Calculated properties

band alignment (HSE06, as a correction to r²SCAN) gives the (010) face of orthorhombic In₃AlN₄ [Pmn2₁, No. 31] (against: water) a HER driving force of conduction-band electrons at pH 7 from HSE06 of -0.12 eV, a HSE06 driving force for water oxidation at pH 7 of 0.55 eV and a lower of the HSE06 driving forces for hydrogen and oxygen evolution at pH 7 of -0.12 eV.